Calculated properties

compound & system & theory & remark & segregation energy relative to the most stable site in bulk Ir (negative = favourable) [eV] \\
\hline
H diffusion along the coincidence interface of Ir(111) with two sheets of graphene & supercell with 13:16 surface unit cells, rotation angle 13.9°, in-plane strains in graphene of -0.5% and -0.5% & RPBE+D4 & the same calculation in r2SCAN missed its lab check; an idealized interface & -1.33 \\